First-principles data

r²SCAN+rVV10 gives the reaction B-N + NH3 → B-NH2 + H-N of one molecule with one B-N bond in amorphous sp²-bonded BN (at one 1.51 Å bond picked for a low transition state and for a low product, with the attacked B bonded to 3 N, and the leaving N to 3 B at angles of 105° and 135° to the bond) (remark: the glass is a bond-switching model; the molecule is no longer intact at the start) a ZPE correction to the energy of the unreacted molecule next to the bond (relative to the free gas and bare glass) of 0.18 eV.
RPBE predicts that the exchange of a host Al atom with a neighboring Al vacancy in monoclinic Mo3Al8 (C2/m, monoclinic) (Al(4i) → equivalent Al site, each with nearest neighbor Al at 2.68 Å, jump distance 2.71 Å, fractional displacement (0.26, 0, -0.08), cell angle β = 101°) (remark: not checked against measurements) has an energy barrier E_b of 0.43 eV.